an extra Rh atom in hydrogenated amorphous silicon nitride (SiN:H) with 20% H, charge +3, Fermi level at mid-gap, mean over cells' lowest sites by DD-PBE0 on r2SCAN geometries (remark: not checked against measurements; the glass is a bond-switching model; the glass settled further in some cells; the guest binds to a flaw of the glass in some cells) => solution energy (atomic Rh reference) 1.36 eV
PtAl2 in Fm-3m, carbon trapped by the platinum vacancy, 8-fold Al-coordinated C, relative to the defect-free host, chemical potentials of diamond and pure Pt by r2SCAN+rVV10 on rescaled r2SCAN geometries (remark: not checked against measurements) => energy of solution ΔE_sol (ZPE not included) 3.78 eV
V2N in P-31m, Ru_i center by r²SCAN (remark: not checked against measurements) => heat of solution of Ru from bulk ruthenium 4.83 eV
TiAl3 in I4/mmm, boron trapped by the titanium vacancy, B next to 5 Al and 3 Ti, host Al displaced off the lattice sites, including the vacancy's formation, B taken from B2H6 with release of H2, removed Ti referred to the pure element by PBEsol on rescaled r2SCAN geometries (remark: not checked against measurements; a site further from the vacancy may bind it more) => energy of solution ΔE_sol (ZPE not included) 3.37 eV, zero-point-corrected dissolution energy (zero-point term from r²SCAN) 3.00 eV
an extra Na atom in amorphous Zn2SiO4, charge +1, Fermi level at mid-gap, mean over cells' lowest sites by DD-PBE0 on r2SCAN geometries (remark: not checked against measurements; a learned potential made the glass; the glass settled further in some cells) => solution energy (atomic Na reference) -4.24 eV
hydrogenated amorphous carbon (a-C:H, 36 at.% H, C96H54 cell), one NH3 molecule, deepest energy well in a single cell, centered 2.6 Å from the closest atom of the undisturbed matrix, with a closest H–H contact of 2.43 Å by r2SCAN+rVV10 (remark: not checked against measurements; the glass is a bond-switching model; for the intact gas, which may also react with the glass) => solution energy E_sol (gas-phase reference, negative = bound) -0.58 eV, ΔZPE of dissolution 0.04 eV
Li interstitial in a-Si2N2O, defect charge +1, EF at mid-gap, mean over cells (lowest-energy site in each) by DD-PBE0 on r2SCAN geometries (remark: not checked against measurements; a learned potential made the glass; the guest binds to a flaw of the glass in some cells) => solution energy (atomic Li reference) -3.21 eV
TiN in Fm-3m, S trapped at a vacancy of Ti, S next to 2 N, including the vacancy's formation, S taken from S2 gas, removed Ti referred to the pure element by r2SCAN+rVV10 on rescaled r2SCAN geometries (remark: not checked against measurements) => energy of solution ΔE_sol (ZPE not included) 7.63 eV, zero-point-corrected dissolution energy (zero-point term from r²SCAN) 7.67 eV
RuTi in Pm-3m, Cu on Ru's site, rich limits set by the pure elements or spontaneous vacancies, ignoring other compounds by r²SCAN (remark: not checked against measurements) => defect formation energy of dissolved Cu, Ru-rich chemical potentials, bulk Cu reference 1.81 eV, defect formation energy of dissolved Cu, Ti-rich chemical potentials, bulk Cu reference 0.11 eV
an extra Rh atom in amorphous Al2O3, charge +3, Fermi level at mid-gap, mean over cells' lowest sites by DD-PBE0 on r2SCAN geometries (remark: not checked against measurements; a learned potential made the glass) => solution energy (atomic Rh reference) -0.41 eV
an extra Au atom in amorphous TaC, relaxed from the largest voids, mean over sites by RPBE on r2SCAN geometries (remark: not checked against measurements; a learned potential made the glass; the glass settled further at some sites) => heat of solution relative to bulk Au 0.71 eV
RuSi in Pm-3m, boron trapped by the silicon vacancy, B coordinated by 4 Ru and 1 Si, vacancy formation energy included, B from B2H6 releasing H2, removed Si referenced to elemental Si by PBEsol on rescaled r2SCAN geometries (remark: not checked against measurements) => energy of solution ΔE_sol (ZPE not included) 1.95 eV, zero-point-corrected dissolution energy (zero-point term from r²SCAN) 1.61 eV
WN in Pm-3m, Ru_W center, rich limits from the elemental reference phases or the onset of spontaneous vacancy formation, neglecting secondary compound phases by optB86b-vdW on r2SCAN geometries (remark: not checked against measurements) => defect formation energy of dissolved Ru, W-rich chemical potentials, bulk Ru reference 1.44 eV, defect formation energy of dissolved Ru, N-rich chemical potentials, bulk Ru reference 0.36 eV
Ta2C in P-3m1, Ni_Ta center by RPBE on r2SCAN geometries (remark: not checked against measurements) => dissolution energy of Ni with elemental bulk Ni and Ta as reference states 2.68 eV
Pt interstitial in a-Ta36Si14N50, optimized from starting points in the largest free-volume pockets, avg. over sites by r²SCAN (remark: not checked against measurements; a learned potential made the glass; the glass settled further at some sites) => heat of solution relative to bulk Pt 0.20 eV
CuAl2 in I4/mcm, interstitial Ar, most stable site, Ar next to 8 Al and 4 Cu, host Al displaced off the lattice sites, Ar taken from Ar gas by r²SCAN (remark: not checked against measurements; the small cell strains the interstitial, raising its energy) => energy of solution ΔE_sol (ZPE not included) 6.20 eV, ZPE-corrected solution energy 6.23 eV
RuAl in Pm-3m, argon trapped by the aluminum vacancy, Ar next to 7 Al and 7 Ru, one Ru atom moved from its own site to a site of Al, including the vacancy's formation, Ar taken from Ar gas, removed Al referred to the pure element by RPBE on rescaled r2SCAN geometries (remark: not checked against measurements) => energy of solution ΔE_sol (ZPE not included) 9.60 eV, zero-point-corrected dissolution energy (zero-point term from r²SCAN) 9.63 eV
Cu_i in a-SiN:H ([H] = 20 at.%), defect charge +1, EF at mid-gap, mean over cells (lowest-energy site in each) by PBEsol on r2SCAN geometries (remark: not checked against measurements; the glass is a bond-switching model; the glass settled further in some cells; the guest binds to a flaw of the glass in some cells) => heat of solution relative to bulk Cu 1.47 eV, solution energy (atomic Cu reference) -2.60 eV
Hf in P63/mmc, W_Hf center by r²SCAN (remark: not checked against measurements) => heat of solution of W from bulk tungsten 1.43 eV
Cu interstitial in a-Hf2Si2O5N2, defect charge +1, EF at mid-gap, mean over cells (lowest-energy site in each) by HSE06 on r2SCAN geometries (remark: not checked against measurements; a learned potential made the glass) => solution energy (atomic Cu reference) -2.25 eV
TiB2 in P6/mmm, Cu on B's site by r²SCAN (remark: not checked against measurements; may not be converged with the cell's size) => dissolution energy of Cu with elemental bulk Cu and B as reference states 3.53 eV
Si interstitial in a-Ta4N5, optimized from starting points in the largest free-volume pockets, avg. over sites by r²SCAN (remark: not checked against measurements; a learned potential made the glass; the glass settled further at some sites) => heat of solution relative to bulk Si 0.55 eV
Zn_i in a-SiCN:H ([H] = 21 at.%), defect charge +1, EF at mid-gap, mean over cells (lowest-energy site in each) by DD-PBE0 on r2SCAN geometries (remark: not checked against measurements; the glass is a bond-switching model; the guest binds to a flaw of the glass in some cells; charge or spin leaves the guest in some cells) => solution energy (atomic Zn reference) -0.28 eV
NbC in Fm-3m, Mo_Nb center by optB86b-vdW on r2SCAN geometries (remark: not checked against measurements) => dissolution energy of Mo with elemental bulk Mo and Nb as reference states 1.48 eV
hydrogenated amorphous silicon carbonitride (SiCN:H) with 21% H (modelled as Si46N32C26H28), one Ar atom, at one cell's lowest site, centred 2.22 Å from the nearest atom of the undisturbed glass, closest contact Ar to H 2.26 Å by PBE0-D3(BJ) on r2SCAN+rVV10 geometries (remark: not checked against measurements; the glass is a bond-switching model) => solution energy E_sol (gas-phase reference, negative = bound) 0.11 eV
Au interstitial in a-Cu50Ta50, optimized from starting points in the largest free-volume pockets, avg. over sites by RPBE on r2SCAN geometries (remark: not checked against measurements; a learned potential made the glass) => heat of solution relative to bulk Au 0.30 eV, transition-state solution energy for the easiest hop, relative to bulk gold 1.55 eV
Pd in Fm-3m, S_i center, lowest-energy site, S coordinated by 6 Pd, relative to gas-phase S2 by PBEsol on rescaled r2SCAN geometries (remark: not checked against measurements; run without spin, though r2SCAN would give the crystal moments) => energy of solution ΔE_sol (ZPE not included) -0.56 eV, zero-point-corrected dissolution energy (zero-point term from r²SCAN) -0.51 eV
low-k organosilicate glass (SiCOH) with a 1:3 CH3:Si ratio (Si30C10O55H30 supercell), one triplet O2 molecule, guest in the most stable position of one cell, its centre 2.93 Å from the nearest atom of the empty glass, nearest guest–host pair O–H at 2.85 Å by r2SCAN+rVV10 (remark: not checked against measurements; the glass is a bond-switching model; the search can miss sites where the gas takes an electron or reacts) => solution energy E_sol (gas-phase reference, negative = bound) -0.26 eV, ΔZPE of dissolution 0.02 eV
FSG dielectric (SiOF) with [F] = 7 at.% (Si36F8O68), one NO molecule, guest in the most stable position of one cell, its centre 3.12 Å from the nearest atom of the empty glass, nearest guest–host pair N–O at 2.91 Å by rev-vdW-DF2 on r2SCAN+rVV10 geometries (remark: not checked against measurements; the glass is a bond-switching model; the search can miss sites where the gas takes an electron or reacts) => solution energy E_sol (gas-phase reference, negative = bound) -0.31 eV
amorphous-phase SiO2, one Cl2 molecule, guest in the most stable position of one cell, its centre 3.09 Å from the nearest atom of the empty glass, nearest guest–host pair Cl–O at 3.11 Å by rev-vdW-DF2 on r2SCAN+rVV10 geometries (remark: not checked against measurements; a learned potential made the glass) => solution energy E_sol (gas-phase reference, negative = bound) -0.56 eV
WC in P-6m2, Ag_C center, rich limits from the elemental reference phases or the onset of spontaneous vacancy formation, neglecting secondary compound phases by r²SCAN (remark: not checked against measurements) => defect formation energy of dissolved Ag, W-rich chemical potentials, bulk Ag reference 9.85 eV, defect formation energy of dissolved Ag, C-rich chemical potentials, bulk Ag reference 10.31 eV
NiAl in Pm-3m, Cl trapped at a vacancy of Al, Cl next to 8 Ni and 5 Al, including the vacancy's formation, Cl taken from HCl with release of H2, removed Al referred to the pure element by RPBE on rescaled r2SCAN geometries (remark: not checked against measurements) => energy of solution ΔE_sol (ZPE not included) 4.84 eV, zero-point-corrected dissolution energy (zero-point term from r²SCAN) 4.82 eV